Computed values

Task: estimate the DFT-r2SCAN result for BaZn2As2 in P-3m1.
Answer: formation energy per atom -0.80 eV per atom

Q: What does r2SCAN+rVV10 give for tetragonal carbon ditelluride (CTe2) in I-42d?
A: The formation energy per atom is 0.94 eV per atom.

Task: estimate the DFT-r2SCAN result for orthorhombic Ni5Zn in Cmmm.
Answer: formation energy per atom -0.07 eV per atom

Task: estimate the DFT-r2SCAN result for tetragonal Th3Si2 in P4/mbm.
Answer: formation energy per atom -0.68 eV per atom
Experiment gives it a formation enthalpy of -279.6 kJ/mol (298 K).

Q: What does DFT-r2SCAN give for Ta2NbC3 in Immm?
A: The formation energy per atom is -0.67 eV per atom.

Task: estimate the DFT-r2SCAN result for rhombohedral LiMgF3 in R3c.
Answer: formation energy per atom -3.56 eV per atom

Q: What does r2SCAN+rVV10 give for L21 ScAu2In?
A: The formation energy per atom is -0.69 eV per atom.

Task: estimate the r2SCAN+U+rVV10 result for triclinic MgCr2F12 in P-1.
Answer: formation energy per atom -2.60 eV per atom

Q: What does DFT-r2SCAN give for triclinic Zr48CrSi15 in P1?
A: The formation energy per atom is -0.54 eV per atom.

Q: What does DFT-r2SCAN give for tetragonal TaPd7 in I4/mmm?
A: The formation energy per atom is -0.33 eV per atom.

Q: What does r2SCAN+rVV10 give for rhombohedral Y3InO6 in R-3?
A: The formation energy per atom is -3.41 eV per atom.

Q: What does r2SCAN+rVV10 give for orthorhombic lanthanum ditelluride (LaTe2) in Pma2?
A: The formation energy per atom is -1.64 eV per atom.

Q: What does DFT-r2SCAN give for rhombohedral Nb3Mo3Al2 in R32?
A: The formation energy per atom is -0.26 eV per atom.

Task: estimate the DFT-r2SCAN result for alpha-nickel(II) molybdate in C2/m.
Answer: formation energy per atom -1.84 eV per atom
Experiment gives it a formation enthalpy of -251.3 kcal/mol (298 K).

Task: estimate the r2SCAN+rVV10 result for Ag13Ga5 in Pm.
Answer: formation energy per atom -0.02 eV per atom

Task: estimate the B3LYP result for rhombohedral Cu8Al7O13(BO3) in R3m (treated as non-magnetic).
Answer: formation energy per atom -2.23 eV per atom